Q: What does PBE0-D4//rev-vdW-DF2 give for solid Mo(C4H7)(C5H5)(CO)2 (C4H7 has SMILES C=C([CH2-])C) (molecular crystal, space group P21/c, 4 formula units per primitive cell, hypothetical packing copied from the Cr analogue) (remark: the same calculation in rev-vdW-DF2 missed its lab check on differences between like compounds)?
A: The heat of sublimation at 298 K is 85.9 kJ/mol.

Task: estimate the rev-vdW-DF2 result for solid Fe(C5H4Me)2 (molecular solid crystallizing in P21/c, primitive cell containing 4 formula units) (remark: this method missed its lab check on differences between like compounds; this functional's sublimation energies depend on the pseudopotentials).
Answer: heat of sublimation at 298 K 86.9 kJ/mol